r²SCAN+D3(BJ) run on Sr2Zn3O5 in Immm, #71 finished: calculated band gap = 1.00 eV
HSEsol run on RbIn4I5, (100) film, about 11 Å thick ({310} on the underlying cubic axes), with Li for the outermost In finished: calculated band gap = 2.54 eV
HSE06 run on Mo2Rh2Pt5(100) surface in C2/m, #12, film thickness 4.1 Å finished: calculated band gap = 0.00 eV
LDA run on MgPd3Cu2 in P-3m1, (10-10) surface, 11.1 Å film finished: calculated band gap = 0.00 eV
HSE06 run on Ti4FeRh(101) surface in P4/mmm, #123, film thickness 5.7 Å finished: calculated band gap = 0.00 eV
HISS run on KBH4(100) surface in P42/nmc, #137, film thickness 4.6 Å finished: calculated band gap = 7.21 eV
HSE06 run on MgLaIrGe2 in I-4m2, #119 finished: calculated band gap = 0.00 eV
HISS run on SrCaAg2As2(11-20) surface in P-3m1, #164, film thickness 11.1 Å finished: calculated band gap = 0.75 eV